First-principles data

At the GGA-PBEsol level, RhCo2Ni (No. 25) (+0.75% biaxial strain in the (001) plane) shows a density of states within about 0.2 eV of the Fermi energy of 1.023 states/eV per atom, an average electron speed at the Fermi level of 2.826 10⁵ m/s, a degree of spin polarisation around EF of -37.03 %, a highest spin moment of any atom of 1.775 Bohr magnetons, an orbital contribution to the magnetic moment of the most magnetic element of 0.074 Bohr magnetons and a ΔE vs. the undeformed cell of 1.537 meV/atom.

According to SCAN, Ag2O (No. 166) has a density of states within about 0.2 eV of the Fermi energy of 0.673 states/eV per atom.

At the OFR2 level, Ca3Ag2Ga (No. 123) (+2% biaxial strain in the (100) plane, other dimensions held) shows a density of states within about 0.2 eV of the Fermi energy of 0.603 states/eV per atom.

At the PBEsol+SOC level, Hf5Os4Co (No. 123) (+1.5% biaxial strain in the (001) plane) shows a density of states within about 0.2 eV of the Fermi energy of 0.355 states/eV per atom.

According to WC+SOC, YLu2Au3 (No. 123) has a density of states within about 0.2 eV of the Fermi energy of 0.513 states/eV per atom.

According to r²SCAN, CaNiSi2 (No. 194) (+2% uniaxial strain along [0001], other dimensions held) has a density of states within about 0.2 eV of the Fermi energy of 0.293 states/eV per atom, a ΔE vs. the undeformed cell of 2.399 meV/atom and a uniaxial normal stress (compression negative) of 2.176 GPa.

At the LDA level, Sr2BiI (No. 123) (on the lattice of Ca2BiI) shows a density of states within about 0.2 eV of the Fermi energy of 0.163 states/eV per atom and an average electron speed at the Fermi level of 3.887 10⁵ m/s.

At the r²SCAN level, Pd5AuIn4 (No. 123) (+2% biaxial strain in the (100) plane) shows a density of states within about 0.2 eV of the Fermi energy of 0.326 states/eV per atom, a ΔE vs. the undeformed cell of 3.399 meV/atom and an average of the two in-plane principal stresses (tension taken as positive) of 1.789 GPa.

According to r²SCAN+rVV10, NbMnNiAl (No. 216) (on the lattice of NbMnIrAl) has a density of states within about 0.2 eV of the Fermi energy of 1.236 states/eV per atom, an average electron speed at the Fermi level of 1.962 10⁵ m/s, a degree of spin polarisation around EF of -53.45 % and a highest spin moment of any atom of 2.643 Bohr magnetons.

At the N12 level, CoPt6Sn (P4/mmm) (-1% biaxial strain in the (001) plane) shows a density of states within about 0.2 eV of the Fermi energy of 1.115 states/eV per atom, a degree of spin polarisation around EF of -30.94 %, a highest spin moment of any atom of 1.983 Bohr magnetons, a ΔE vs. the undeformed cell of 2.207 meV/atom and an average of the two in-plane principal stresses (tension taken as positive) of -2.417 GPa.

According to GGA-PBEsol, LaCuGe (No. 187) (-0.75% biaxial strain in the (0001) plane) has a density of states within about 0.2 eV of the Fermi energy of 0.681 states/eV per atom, an average electron speed at the Fermi level of 2.683 10⁵ m/s, a ΔE vs. the undeformed cell of 1.593 meV/atom and an average of the two in-plane principal stresses (tension taken as positive) of -1.448 GPa.

At the HSE12s+SOC level, Co5Ga4Al (No. 123) (+1.5% uniaxial strain along [110]) (remark: doubtful: the cells may be in different spin or electronic states, so their differences needn't come from the stated change) shows a density of states within about 0.2 eV of the Fermi energy of 0.229 states/eV per atom.

At the r²SCAN level, PuCo2 (Fd-3m) (remark: doubtful: the run may have ended in a false, metastable or unconverged electronic or spin state) shows a density of states within about 0.2 eV of the Fermi energy of 2.061 states/eV per atom and a degree of spin polarisation around EF of 29.93 %.

At the HSE level, Sr6ZnGa (No. 65) shows a density of states within about 0.2 eV of the Fermi energy of 0.516 states/eV per atom.

At the GGA-PBEsol level, Li4AuCu3 (No. 25) shows a density of states within about 0.2 eV of the Fermi energy of 0.288 states/eV per atom.

According to r²SCAN, HfPdNi2Si4 (Pm) (+2.4% uniaxial strain along [001], other dimensions held) (remark: doubtful: it relaxed to a cell whose proportions differ from the given one's by over 8%) has a density of states within about 0.2 eV of the Fermi energy of 0.372 states/eV per atom, a ΔE vs. the undeformed cell of 4.199 meV/atom and a uniaxial normal stress (compression negative) of 4.271 GPa.

At the HSE level, MgPtGa (No. 189) shows a density of states within about 0.2 eV of the Fermi energy of 0.214 states/eV per atom.

According to LDA, Zr3Se2Te4 (No. 164) (-2.25% biaxial strain in the (0001) plane, other dimensions held) has a density of states within about 0.2 eV of the Fermi energy of 0.316 states/eV per atom, a ΔE vs. the undeformed cell of 9.827 meV/atom and an average of the two in-plane principal stresses (tension taken as positive) of -2.798 GPa.

According to HSE, CaAgSn2 (P4/nmm) has a density of states within about 0.2 eV of the Fermi energy of 0.459 states/eV per atom.

According to HSE, IrNi5 (No. 189) has a density of states within about 0.2 eV of the Fermi energy of 0.336 states/eV per atom, a degree of spin polarisation around EF of -38.41 % and a highest spin moment of any atom of 0.989 Bohr magnetons.

According to HSE, IrAl2 (No. 225) (-1% uniaxial strain along [111]) has a density of states within about 0.2 eV of the Fermi energy of 0.355 states/eV per atom and an average electron speed at the Fermi level of 10.13 10⁵ m/s.

At the r²SCAN level, PtTi4Al5 (No. 83) shows a density of states within about 0.2 eV of the Fermi energy of 0.541 states/eV per atom.

According to r²SCAN+rVV10, Hf3RuRh2 (P4/mmm) (at 16 GPa) has a density of states within about 0.2 eV of the Fermi energy of 0.632 states/eV per atom.

At the LDA level, 1T-Nb2CS2 (P-3m1) (at 1.5 GPa) shows a density of states within about 0.2 eV of the Fermi energy of 0.288 states/eV per atom.

According to vdW-DF3-opt1, TiNb2Sn (P42/mmc) has a density of states within about 0.2 eV of the Fermi energy of 1.564 states/eV per atom.

At the HISS level, V4ZnAlC2 (P-6m2) (+3% uniaxial strain along [1-100]) shows a density of states within about 0.2 eV of the Fermi energy of 0.462 states/eV per atom, a ΔE vs. the undeformed cell of 8.722 meV/atom and a uniaxial normal stress (compression negative) of 7.978 GPa.

At the GGA-PBEsol level, CoAg2CuSn2 (Immm) (remark: not the ground state) shows a density of states within about 0.2 eV of the Fermi energy of 0.640 states/eV per atom, a degree of spin polarisation around EF of -27.21 % and a highest spin moment of any atom of 0.807 Bohr magnetons.

At the AM05 level, CrB-type YSi (Cmcm) (+2.25% shear strain between [001] and [010]) shows a density of states within about 0.2 eV of the Fermi energy of 0.542 states/eV per atom and an average electron speed at the Fermi level of 4.223 10⁵ m/s.

At the optB86b-vdW level, Rh7Ag (No. 225) (+1.2% biaxial strain in the (001) plane) shows a density of states within about 0.2 eV of the Fermi energy of 1.630 states/eV per atom.

At the AM05 level, CTi2 (No. 164) shows a density of states within about 0.2 eV of the Fermi energy of 0.760 states/eV per atom and an average electron speed at the Fermi level of 2.452 10⁵ m/s.

According to OFR2, La2SnO (P4/nmm) has a density of states within about 0.2 eV of the Fermi energy of 0.258 states/eV per atom.

At the TASK level, Ti2Cr (No. 139) (+3% biaxial strain in the (001) plane) shows a density of states within about 0.2 eV of the Fermi energy of 1.517 states/eV per atom and an average electron speed at the Fermi level of 2.491 10⁵ m/s.